When the (11-20) facet of wurtzite BP (No. 186) (7.9 Å film) is calculated with PBE+D3(BJ), the conduction band minimum below the vacuum level is 4.57 eV. We ran DFT-PBEsol on the (100) surface of RbGeCl3 (P21/m) (21.9 Å film) and found that its conduction band minimum below the vacuum level is 2.17 eV.